Computed values

Q: What does DFT (PBE) give for tetragonal LaPd2As2 (I4/mmm) ((001) biaxial strain, ε = +2%)?
A: The volume per atom is 20.2 Å³/atom.